Simulation summary

crystal	symmetry	method	energy relative to the ordered P4/mmm structure [meV atom⁻¹]
MgZrPd<sub>2</sub> intermetallic	#65	MACE-MPA-0 (machine-learned potential)	23.89